First-principles data

the reaction cyclo[C(CH)CCCCHCH]* → cyclo[C(C)CCCCHCH]* + H* on Ru(10-15) was studied in harmonic transition-state theory on RPBE//rev-vdW-DF2, where its log10 of the forward rate constant in s⁻¹ (200 °C) equals 8.4, its log10 of the forward rate constant in s⁻¹ (300 °C) equals 9.4, its log10 of the forward rate constant in s⁻¹ (400 °C) equals 10.0 and its log10 of the backward rate constant in s⁻¹ (300 °C, per site at unit coverages) equals 9.2.